Simulation summary

TaNbTe8 in P422
functional: DFT-PBE
remark: doubtful
Voigt–Reuss–Hill shear modulus: 19.48 GPa
VRH Young's modulus: 48.71 GPa
elastic constant C11: 62.30 GPa
elastic constant C12: 25.86 GPa
elastic constant C13: 7.45 GPa
elastic constant C33: 86.91 GPa